DFT results

According to transition-state theory with Eckart tunneling on PBE0-D3(BJ)//ωB97X-D3(BJ), SiHCl₃ + Al(C₂H₅)₃ → SiHCl₂CH₂CH₃ + Al(C₂H₅)₂Cl (gas-phase ligand exchange) (remark: not checked against measurements) has a log10 k at 100 °C (high-pressure limit, k in cm³ molecule⁻¹ s⁻¹) of -22.6, a log10 k at 200 °C (high-pressure limit, k in cm³ molecule⁻¹ s⁻¹) of -21.2, a log10 k at 300 °C (high-pressure limit, k in cm³ molecule⁻¹ s⁻¹) of -20.2 and a log10 k at 400 °C (high-pressure limit, k in cm³ molecule⁻¹ s⁻¹) of -19.5.
According to transition-state theory with Eckart tunneling on r²SCAN-D4//ωB97X-D3(BJ), the reaction of ZnCl₂ with HI to form ZnClI and HCl in the gas phase (remark: the same calculation in ωB97M-V missed its lab check on rates) has a log10 k at 100 °C (high-pressure limit, k in cm³ molecule⁻¹ s⁻¹) of -10.1, a log10 k at 200 °C (high-pressure limit, k in cm³ molecule⁻¹ s⁻¹) of -10.4, a log10 k at 300 °C (high-pressure limit, k in cm³ molecule⁻¹ s⁻¹) of -10.7 and a log10 k at 400 °C (high-pressure limit, k in cm³ molecule⁻¹ s⁻¹) of -10.8.
According to transition-state theory with Eckart tunneling on ωB97M-V//ωB97X-D3(BJ), the reaction of CrO₂Cl₂ with HCOOH to form CrO₂(HCOO)Cl and HCl in the gas phase (remark: this method missed its lab check on rates) has a log10 k at 100 °C (high-pressure limit, k in cm³ molecule⁻¹ s⁻¹) of -23.7, a log10 k at 200 °C (high-pressure limit, k in cm³ molecule⁻¹ s⁻¹) of -21.8, a log10 k at 300 °C (high-pressure limit, k in cm³ molecule⁻¹ s⁻¹) of -20.5 and a log10 k at 400 °C (high-pressure limit, k in cm³ molecule⁻¹ s⁻¹) of -19.6.
According to transition-state theory with Eckart tunneling on PW6B95-D3(BJ)//ωB97X-D3(BJ), the gas-phase reaction Al(CH3CH(CH3)O)(CH3)2 + Si(OH)(NH2)3 → Al(CH3CH(CH3)O)(OSi(NH2)3)(CH3) + CH4 (second reactant: a molecular model of a silanol on nitride; surface modeled: silicon nitride) (remark: not checked against measurements; overstated, as the saddle lies below the reactants) has a log10 k at 100 °C (high-pressure limit, k in cm³ molecule⁻¹ s⁻¹) of -13.4, a log10 k at 200 °C (high-pressure limit, k in cm³ molecule⁻¹ s⁻¹) of -14.2, a log10 k at 300 °C (high-pressure limit, k in cm³ molecule⁻¹ s⁻¹) of -14.7 and a log10 k at 400 °C (high-pressure limit, k in cm³ molecule⁻¹ s⁻¹) of -15.0.
At the transition-state theory with Eckart tunneling on ωB97M-V//ωB97X-D3(BJ) level, RhCl(PF₃)₂ + SiH₂Cl₂ → RhH(PF₃)₂ + SiHCl₃ (gas-phase ligand exchange) (remark: not checked against measurements; overstated, as the saddle lies below the reactants) shows a log10 k at 100 °C (high-pressure limit, k in cm³ molecule⁻¹ s⁻¹) of -9.8, a log10 k at 200 °C (high-pressure limit, k in cm³ molecule⁻¹ s⁻¹) of -10.7, a log10 k at 300 °C (high-pressure limit, k in cm³ molecule⁻¹ s⁻¹) of -11.5 and a log10 k at 400 °C (high-pressure limit, k in cm³ molecule⁻¹ s⁻¹) of -12.1.
According to transition-state theory with Eckart tunneling on PW6B95-D3(BJ)//ωB97X-D3(BJ), the gas-phase reaction Ru(chd)(CO)2 + SiF(OH)(OSiH3)2 → RuH(OSiF(OSiH3)2)(chd)(CO)2 (second reactant: a molecular model of a silanol beside a fluoride; surface modeled: silica; chd: 1,3-cyclohexadiene) (remark: not checked against measurements; part of the path wasn't followed, so the barrier may be higher) has a log10 k at 100 °C (high-pressure limit, k in cm³ molecule⁻¹ s⁻¹) of -27.0, a log10 k at 200 °C (high-pressure limit, k in cm³ molecule⁻¹ s⁻¹) of -25.1, a log10 k at 300 °C (high-pressure limit, k in cm³ molecule⁻¹ s⁻¹) of -23.8 and a log10 k at 400 °C (high-pressure limit, k in cm³ molecule⁻¹ s⁻¹) of -22.8.
At the transition-state theory with Eckart tunneling on PBE0-D3(BJ)//ωB97X-D3(BJ) level, HfI₄ + Si₂H₆ → HfHI₃ + SiH₃SiH₂I (gas-phase ligand exchange) (remark: not checked against measurements) shows a log10 k at 100 °C (high-pressure limit, k in cm³ molecule⁻¹ s⁻¹) of -25.8, a log10 k at 200 °C (high-pressure limit, k in cm³ molecule⁻¹ s⁻¹) of -23.4, a log10 k at 300 °C (high-pressure limit, k in cm³ molecule⁻¹ s⁻¹) of -21.8 and a log10 k at 400 °C (high-pressure limit, k in cm³ molecule⁻¹ s⁻¹) of -20.7.
At the transition-state theory with Eckart tunneling on ωB97M-V//ωB97X-D3(BJ) level, the gas-phase reaction HfI4 + HOSiH2OSiH2OH → Hf(OSiH2OSiH2OH)I3 + HI (path: proton relay through the neighboring OH; second reactant: a molecular model of a pair of neighbouring silanols; surface modeled: silica) (remark: not checked against measurements; the direct proton transfer may be lower; overstated, as the saddle lies below the reactants) shows a log10 k at 100 °C (high-pressure limit, k in cm³ molecule⁻¹ s⁻¹) of -12.6, a log10 k at 200 °C (high-pressure limit, k in cm³ molecule⁻¹ s⁻¹) of -13.4, a log10 k at 300 °C (high-pressure limit, k in cm³ molecule⁻¹ s⁻¹) of -13.9 and a log10 k at 400 °C (high-pressure limit, k in cm³ molecule⁻¹ s⁻¹) of -14.2.
According to transition-state theory with Eckart tunneling on PBE0-D3(BJ)//ωB97X-D3(BJ), the gas-phase ligand exchange NbF5 + Si2H6 → NbHF4 + SiH3SiH2F (remark: not checked against measurements) has a log10 k at 100 °C (high-pressure limit, k in cm³ molecule⁻¹ s⁻¹) of -24.5, a log10 k at 200 °C (high-pressure limit, k in cm³ molecule⁻¹ s⁻¹) of -22.3, a log10 k at 300 °C (high-pressure limit, k in cm³ molecule⁻¹ s⁻¹) of -20.9 and a log10 k at 400 °C (high-pressure limit, k in cm³ molecule⁻¹ s⁻¹) of -19.8.
At the transition-state theory with Eckart tunneling on CCSD(T)//ωB97X-D3(BJ) level, the reaction of Al(CH₃)₂Cl with HCOOH to form Al(HCOO)(CH₃)₂ and HCl in the gas phase (remark: the same calculation in ωB97M-V missed its lab check on rates; overstated, as the saddle lies below the reactants) shows a log10 k at 100 °C (high-pressure limit, k in cm³ molecule⁻¹ s⁻¹) of -12.4, a log10 k at 200 °C (high-pressure limit, k in cm³ molecule⁻¹ s⁻¹) of -12.8, a log10 k at 300 °C (high-pressure limit, k in cm³ molecule⁻¹ s⁻¹) of -12.9 and a log10 k at 400 °C (high-pressure limit, k in cm³ molecule⁻¹ s⁻¹) of -13.0.
At the transition-state theory with Eckart tunneling on ωB97M-V//ωB97X-D3(BJ) level, the gas-phase abstraction Ir(EtCp)(cod) + OH → Ir(cyclo[C(CHCH3)CHCHCHCH])(cod) + H2O (cod: 1,5-cyclooctadiene) (remark: not checked against measurements; overstated, as the saddle lies below the reactants) shows a log10 k at 100 °C (high-pressure limit, k in cm³ molecule⁻¹ s⁻¹) of -11.5, a log10 k at 200 °C (high-pressure limit, k in cm³ molecule⁻¹ s⁻¹) of -11.9, a log10 k at 300 °C (high-pressure limit, k in cm³ molecule⁻¹ s⁻¹) of -12.1 and a log10 k at 400 °C (high-pressure limit, k in cm³ molecule⁻¹ s⁻¹) of -12.2.
At the transition-state theory with Eckart tunneling on PBE0-D3(BJ)//ωB97X-D3(BJ) level, the insertion reaction BCl₃ + SiCl₂ → BCl₂SiCl₃ in the gas phase (remark: the same calculation in ωB97M-V missed its lab check on rates; may be far slower at low pressure) shows a log10 k at 100 °C (high-pressure limit, k in cm³ molecule⁻¹ s⁻¹) of -13.3, a log10 k at 200 °C (high-pressure limit, k in cm³ molecule⁻¹ s⁻¹) of -13.5, a log10 k at 300 °C (high-pressure limit, k in cm³ molecule⁻¹ s⁻¹) of -13.6 and a log10 k at 400 °C (high-pressure limit, k in cm³ molecule⁻¹ s⁻¹) of -13.6.
At the transition-state theory with Eckart tunneling on PBE0-D3(BJ)//ωB97X-D3(BJ) level, the gas-phase abstraction pathway from CrO₂Cl₂ + H to CrO₂Cl + HCl (remark: not checked against measurements) shows a log10 k at 100 °C (high-pressure limit, k in cm³ molecule⁻¹ s⁻¹) of -11.0, a log10 k at 200 °C (high-pressure limit, k in cm³ molecule⁻¹ s⁻¹) of -10.8, a log10 k at 300 °C (high-pressure limit, k in cm³ molecule⁻¹ s⁻¹) of -10.7 and a log10 k at 400 °C (high-pressure limit, k in cm³ molecule⁻¹ s⁻¹) of -10.6.
At the transition-state theory with Eckart tunneling on PW6B95-D3(BJ)//ωB97X-D3(BJ) level, the gas-phase reaction Si(OCH3)3(CH2CH2CH3) + Si(NH2)4 → Si(NH2)3(NHSi(OCH3)2(CH2CH2CH3)) + CH3OH (second reactant: a molecular model of an amino group; surface modeled: silicon nitride) (remark: not checked against measurements) shows a log10 k at 100 °C (high-pressure limit, k in cm³ molecule⁻¹ s⁻¹) of -31.5, a log10 k at 200 °C (high-pressure limit, k in cm³ molecule⁻¹ s⁻¹) of -28.3, a log10 k at 300 °C (high-pressure limit, k in cm³ molecule⁻¹ s⁻¹) of -26.3 and a log10 k at 400 °C (high-pressure limit, k in cm³ molecule⁻¹ s⁻¹) of -24.7.
According to transition-state theory with Eckart tunneling on PW6B95-D3(BJ)//ωB97X-D3(BJ), the reaction of Pt(CH₃)₂(CO)₂ with HCl to form Pt(CH₃)Cl(CO)₂ and CH₄ in the gas phase (remark: the same calculation in ωB97M-V missed its lab check on rates) has a log10 k at 100 °C (high-pressure limit, k in cm³ molecule⁻¹ s⁻¹) of -25.3, a log10 k at 200 °C (high-pressure limit, k in cm³ molecule⁻¹ s⁻¹) of -22.8, a log10 k at 300 °C (high-pressure limit, k in cm³ molecule⁻¹ s⁻¹) of -21.1 and a log10 k at 400 °C (high-pressure limit, k in cm³ molecule⁻¹ s⁻¹) of -19.9.
At the transition-state theory with Eckart tunneling on r²SCAN-D4//ωB97X-D3(BJ) level, the gas-phase addition of CH₃OH to RuO₄ to form RuO₃(CH₃O)(OH) (remark: not checked against measurements; may be far slower at low pressure) shows a log10 k at 100 °C (high-pressure limit, k in cm³ molecule⁻¹ s⁻¹) of -25.9, a log10 k at 200 °C (high-pressure limit, k in cm³ molecule⁻¹ s⁻¹) of -23.4, a log10 k at 300 °C (high-pressure limit, k in cm³ molecule⁻¹ s⁻¹) of -21.6 and a log10 k at 400 °C (high-pressure limit, k in cm³ molecule⁻¹ s⁻¹) of -20.4.
At the transition-state theory with Eckart tunneling on CCSD(T)//ωB97X-D3(BJ) level, the gas-phase ligand exchange SiH3N(CH3)2 + SiH3N(CH3)2 → SiH2(N(CH3)2)2 + SiH4 (remark: not checked against measurements) shows a log10 k at 100 °C (high-pressure limit, k in cm³ molecule⁻¹ s⁻¹) of -26.8, a log10 k at 200 °C (high-pressure limit, k in cm³ molecule⁻¹ s⁻¹) of -24.6, a log10 k at 300 °C (high-pressure limit, k in cm³ molecule⁻¹ s⁻¹) of -23.2 and a log10 k at 400 °C (high-pressure limit, k in cm³ molecule⁻¹ s⁻¹) of -22.1.
According to transition-state theory with Eckart tunneling on PW6B95-D3(BJ)//ωB97X-D3(BJ), SiCl₄ + SiH₄ → SiHCl₃ + SiH₃Cl (gas-phase ligand exchange) (remark: not checked against measurements) has a log10 k at 100 °C (high-pressure limit, k in cm³ molecule⁻¹ s⁻¹) of -37.8, a log10 k at 200 °C (high-pressure limit, k in cm³ molecule⁻¹ s⁻¹) of -32.5, a log10 k at 300 °C (high-pressure limit, k in cm³ molecule⁻¹ s⁻¹) of -29.0 and a log10 k at 400 °C (high-pressure limit, k in cm³ molecule⁻¹ s⁻¹) of -26.6.
At the transition-state theory with Eckart tunneling on ωB97M-V//ωB97X-D3(BJ) level, the gas-phase reaction HF + SiH(NH2)3 → H2 + SiF(NH2)3 (second reactant: a molecular model of a hydride on nitride; surface modeled: silicon nitride) (remark: not checked against measurements) shows a log10 k at 100 °C (high-pressure limit, k in cm³ molecule⁻¹ s⁻¹) of -24.9, a log10 k at 200 °C (high-pressure limit, k in cm³ molecule⁻¹ s⁻¹) of -22.6, a log10 k at 300 °C (high-pressure limit, k in cm³ molecule⁻¹ s⁻¹) of -21.1 and a log10 k at 400 °C (high-pressure limit, k in cm³ molecule⁻¹ s⁻¹) of -19.9.
According to transition-state theory with Eckart tunneling on ωB97M-V//ωB97X-D3(BJ), the gas-phase ligand exchange WOF4 + SiH2Cl2 → WOClF3 + SiH2ClF (remark: not checked against measurements; part of the path wasn't followed, so the barrier may be higher) has a log10 k at 100 °C (high-pressure limit, k in cm³ molecule⁻¹ s⁻¹) of -21.6, a log10 k at 200 °C (high-pressure limit, k in cm³ molecule⁻¹ s⁻¹) of -20.1, a log10 k at 300 °C (high-pressure limit, k in cm³ molecule⁻¹ s⁻¹) of -19.1 and a log10 k at 400 °C (high-pressure limit, k in cm³ molecule⁻¹ s⁻¹) of -18.4.
At the transition-state theory with Eckart tunneling on PW6B95-D3(BJ)//ωB97X-D3(BJ) level, the gas-phase oxidative-addition pathway from Co(CO)₂(NO) + CH₄ to CoH(CH₃)(CO)₂(NO) (remark: the same calculation in ωB97M-V missed its lab check on rates; spin-contaminated; may be far slower at low pressure) shows a log10 k at 100 °C (high-pressure limit, k in cm³ molecule⁻¹ s⁻¹) of -32.8, a log10 k at 200 °C (high-pressure limit, k in cm³ molecule⁻¹ s⁻¹) of -28.6, a log10 k at 300 °C (high-pressure limit, k in cm³ molecule⁻¹ s⁻¹) of -25.9 and a log10 k at 400 °C (high-pressure limit, k in cm³ molecule⁻¹ s⁻¹) of -23.9.
At the transition-state theory with Eckart tunneling on ωB97M-V//ωB97X-D3(BJ) level, the gas-phase reaction MoOCl4 + HOSiH2OSiH2OH → MoO(OSiH2OSiH2OH)Cl3 + HCl (path: proton relay through the neighboring OH; second reactant: a molecular model of a pair of neighbouring silanols; surface modeled: silica) (remark: not checked against measurements; the direct proton transfer may be lower) shows a log10 k at 100 °C (high-pressure limit, k in cm³ molecule⁻¹ s⁻¹) of -17.5, a log10 k at 200 °C (high-pressure limit, k in cm³ molecule⁻¹ s⁻¹) of -17.4, a log10 k at 300 °C (high-pressure limit, k in cm³ molecule⁻¹ s⁻¹) of -17.3 and a log10 k at 400 °C (high-pressure limit, k in cm³ molecule⁻¹ s⁻¹) of -17.2.
According to transition-state theory with Eckart tunneling on PBE0-D3(BJ)//ωB97X-D3(BJ), the insertion reaction TiI₄ + SiF₂ → Ti(SiF₂I)I₃ in the gas phase (remark: the same calculation in ωB97M-V missed its lab check on rates; overstated, as the saddle lies below the reactants; may be far slower at low pressure) has a log10 k at 100 °C (high-pressure limit, k in cm³ molecule⁻¹ s⁻¹) of -12.1, a log10 k at 200 °C (high-pressure limit, k in cm³ molecule⁻¹ s⁻¹) of -12.5, a log10 k at 300 °C (high-pressure limit, k in cm³ molecule⁻¹ s⁻¹) of -12.7 and a log10 k at 400 °C (high-pressure limit, k in cm³ molecule⁻¹ s⁻¹) of -12.8.
At the transition-state theory with Eckart tunneling on ωB97M-V//ωB97X-D3(BJ) level, the reaction of ZrF₄ with CH₃OH to form Zr(CH₃O)F₃ and HF in the gas phase (remark: this method missed its lab check on rates; overstated, as the saddle lies below the reactants) shows a log10 k at 100 °C (high-pressure limit, k in cm³ molecule⁻¹ s⁻¹) of -13.8, a log10 k at 200 °C (high-pressure limit, k in cm³ molecule⁻¹ s⁻¹) of -13.6, a log10 k at 300 °C (high-pressure limit, k in cm³ molecule⁻¹ s⁻¹) of -13.5 and a log10 k at 400 °C (high-pressure limit, k in cm³ molecule⁻¹ s⁻¹) of -13.5.